Computed values

Calculations on Sc3HfPt2 (Pmc21) with r2SCAN meta-GGA yield a volume-normalized absorption cross section of a small nanosphere in water (400–700 nm) of 17 μm²/μm³ and a volume-normalized absorption cross section of a small nanosphere in water (700–1350 nm) of 6.1 μm²/μm³.
Calculations on Rh2MnTi (#225) with r2SCAN meta-GGA yield a volume-normalized absorption cross section of a small nanosphere in water (400–700 nm) of 9.3 μm²/μm³ and a volume-normalized absorption cross section of a small nanosphere in water (700–1350 nm) of 4.0 μm²/μm³.
With r2SCAN meta-GGA, we obtain for Ba3Pd3Sn (Cmcm) a volume-normalized absorption cross section of a small nanosphere in water (400–700 nm) of 24 μm²/μm³ and a volume-normalized absorption cross section of a small nanosphere in water (700–1350 nm) of 7.8 μm²/μm³.
With r2SCAN meta-GGA, we obtain for Ga2ZnIr2NiZr3 (#38) a volume-normalized absorption cross section of a small nanosphere in water (400–700 nm) of 12 μm²/μm³ and a volume-normalized absorption cross section of a small nanosphere in water (700–1350 nm) of 4.7 μm²/μm³.
Calculations on Pt2Pd2Mg3 (#12) with r2SCAN meta-GGA yield a volume-normalized absorption cross section of a small nanosphere in water (400–700 nm) of 24 μm²/μm³ and a volume-normalized absorption cross section of a small nanosphere in water (700–1350 nm) of 5.3 μm²/μm³.
Calculations on Pt2Pd2Ru (#166) with r2SCAN meta-GGA yield a volume-normalized absorption cross section of a small nanosphere in water (400–700 nm) of 9.6 μm²/μm³ and a volume-normalized absorption cross section of a small nanosphere in water (700–1350 nm) of 1.8 μm²/μm³.
Calculations on CaAg6Au6 (Immm) with r2SCAN meta-GGA yield a volume-normalized absorption cross section of a small nanosphere in water (400–700 nm) of 36 μm²/μm³ and a volume-normalized absorption cross section of a small nanosphere in water (700–1350 nm) of 2.8 μm²/μm³.
Calculations on PtPdSb4 (#14) with r2SCAN meta-GGA yield a volume-normalized absorption cross section of a small nanosphere in water (400–700 nm) of 8.7 μm²/μm³ and a volume-normalized absorption cross section of a small nanosphere in water (700–1350 nm) of 2.5 μm²/μm³.
With r2SCAN meta-GGA, we obtain for In4RuLa (#63) a volume-normalized absorption cross section of a small nanosphere in water (400–700 nm) of 16 μm²/μm³ and a volume-normalized absorption cross section of a small nanosphere in water (700–1350 nm) of 5.1 μm²/μm³.
Calculations on Ru3WV2 (#123) with r2SCAN meta-GGA yield a volume-normalized absorption cross section of a small nanosphere in water (400–700 nm) of 7.0 μm²/μm³ and a volume-normalized absorption cross section of a small nanosphere in water (700–1350 nm) of 2.9 μm²/μm³.
Calculations on Ba2Zn3AlSn4 (P-4m2) with r2SCAN meta-GGA yield a volume-normalized absorption cross section of a small nanosphere in water (400–700 nm) of 12 μm²/μm³ and a volume-normalized absorption cross section of a small nanosphere in water (700–1350 nm) of 5.2 μm²/μm³.
Calculations on Bi2AsSe (R-3m) with r²SCAN+rVV10 yield a volume-normalized absorption cross section of a small nanosphere in water (400–700 nm) of 5.6 μm²/μm³ and a volume-normalized absorption cross section of a small nanosphere in water (700–1350 nm) of 2.3 μm²/μm³.